With r2SCAN, we obtain for N_i-Sn_Ga in wurtzite GaN (P6_3mc) (q = 0) a QTAIM charge of a single N atom 3.5 Å away from the defect centre of -1.60 e, a QTAIM charge of a single Ga atom 3.6 Å away from the defect centre of 1.63 e, a QTAIM charge of a single N atom 3.9 Å away from the defect centre of -1.60 e, a QTAIM charge of a single N atom 4.0 Å away from the defect centre of -1.61 e and a QTAIM charge of a single N atom 4.2 Å away from the defect centre of -1.62 e.

With r2SCAN on r2SCAN+rVV10 geometries, we obtain for an N atom (in C3H12HfN3; bonded to 2 C and Hf) of the adsorbed product of the step N-Hf(NH2)(NEtMe)2* + NH3 → N-Hf(NH2)2(NEtMe)* + HNEtMe (earlier: Hf(NEtMe)4 binds at N-H and loses NEtMe as HNEtMe, then NH3 replaces the grafted group's NEtMe with NH2, releasing HNEtMe) on β-Si3N4(0001) with 6.0 NH2 and 6.0 NH per nm² (coverage 0.67 per nm²) (remark: the product may have lower forms) a net Bader charge of the nitrogen atom in the ground state of -1.30 e, a Q_Bader of N (final state, incl. core-hole charge) of -1.20 e and an adsorbate Bader electron gain in the core-hole state (overstates charge transfer) of 0.16.

Calculations on an N atom (bonded to 3 F, and to Ti of the surface) of intact adsorbed NF3 on clean TiN(100) (surface coverage 0.86 nm⁻²) with r2SCAN on r2SCAN+rVV10 geometries (remark: at best metastable, as a reacted form is lower) yield a net Bader charge of the nitrogen atom in the ground state of 0.79 e, a Q_Bader of N (final state, incl. core-hole charge) of 0.29 e and an adsorbate Bader electron gain in the core-hole state (overstates charge transfer) of 1.21.

With r2SCAN, we obtain for an Ir_Al center in wurtzite AlN (P6_3mc) (charge +2, atom: N with 1 Ir at 1.93 Å and 3 Al at 1.95 Å, 1.9 Å from the defect) a net Bader charge on N in the ground state of -1.76 e and a change in N Bader charge relative to the perfect crystal of 0.64 e.

Calculations on an N atom (in H6NSi2; bonded to 2 Si, and to Si of the surface) of reacted trisilylamine (split into H6NSi2 (on Si) and SiH3 (on O)) on dried amorphous SiO2, with strained, exposed Si and 1.4 free OH per nm² (coverage 0.69 per nm²) with r2SCAN on r2SCAN+rVV10 geometries (remark: one small patch, and a learned potential made the glass; the surface is metastable, as it has a lower form; other products may be lower) yield a net Bader charge of the nitrogen atom in the ground state of -2.31 e, a Q_Bader of N (final state, incl. core-hole charge) of -1.72 e and an adsorbate Bader electron gain in the core-hole state (overstates charge transfer) of 0.18.

Calculations on an N atom (in C6H18N3Si; bonded to 2 C and Si) of reacted SiH(NMe2)3 (split into C6H18N3Si (on Ru) and H (on Ru)) on bare Ru(0001) (coverage 0.99 per nm²) with r2SCAN on r2SCAN+rVV10 geometries (remark: other products may be lower; the hole is probably overscreened in this small cell) yield a Q_Bader of N (final state, incl. core-hole charge) of -1.32 e and an adsorbate Bader electron gain in the core-hole state (overstates charge transfer) of 0.67.

Calculations on a surface N atom (bonded to 2 H and Si, and to In of the adsorbate; donating an H bond to N; 0.1 Å below the adsorbate-free surface's top heavy atom) beside intact adsorbed InMe3 on (NH2 + H)/Si(100)-(2×1) (one pair per dimer, all NH2 on one side of the row) (surface coverage 0.85 nm⁻²) with r2SCAN on r2SCAN+rVV10 geometries yield a net Bader charge of the nitrogen atom in the ground state of -1.63 e and a Q_Bader of N (final state, incl. core-hole charge) of -1.47 e.

With r2SCAN on r2SCAN+rVV10 geometries, we obtain for an N atom (bonded to 2 H and C, and to Si of the surface) of intact adsorbed MeNH2 on CoSi2(111) without adsorbates, its outer trilayer consisting of one Co plane between two Si planes (surface coverage 0.91 nm⁻²) a net Bader charge of the nitrogen atom in the ground state of -1.39 e, a Q_Bader of N (final state, incl. core-hole charge) of -1.38 e and an adsorbate Bader electron gain in the core-hole state (overstates charge transfer) of 0.36.

Calculations on an N atom (bonded to 5 Ti at 2.07 to 2.25 Å; in the electrode's outer plane) in a stack of a-ZrO2 between two TiN(001) contacts (5.2 extra O/nm²) with r2SCAN (remark: one small model of the interface) yield a ground-state net Bader charge on the nitrogen atom of -1.66 e.

Calculations on an N atom (in C2H6N; bonded to 2 C, and to Al of the surface) of the adsorbed product of the step SiMe2(NMe2)2 → SiMe2(NMe2)* + NMe2* on bare (0001) surface of α-Al2O3 (surface coverage 0.73 nm⁻²) with r2SCAN on r2SCAN+rVV10 geometries (remark: the product may have lower forms) yield a net Bader charge of the nitrogen atom in the ground state of -1.46 e, a Q_Bader of N (final state, incl. core-hole charge) of -1.29 e and an adsorbate Bader electron gain in the core-hole state (overstates charge transfer) of 0.13.

With r2SCAN, we obtain for a N_i center in Ir (Fm-3m) (supercell, N_sites = 108) a N Bader charge of -0.85 e, a minimum N-Ir distance of 1.91 Å, a number of atoms in the first coordination shell around N of 4, a relaxation volume ΔV_rel of 10.7 Å3 and a hydrostatic component of the elastic dipole, Tr(P)/3 of 25.2 eV.